DFT results

Formula, Symmetry, Method, Maximum site-projected spin moment [μB]
triclinic BaCrP2O7, P-1, DFT-r2SCAN, 3.303